the gas-phase ion-pair formation e⁻ + Ga(OH)(Me-amd)2 → Ga(OH)(Me-amd)⁺ + Me-amd⁻ + e⁻, Me-amd: N,N'-dimethylacetamidinato | B2GP-PLYP-D3(BJ)//ωB97X-D3(BJ) (remark: not checked against measurements) | Eth (thermochemical, 0 K) 7.81 eV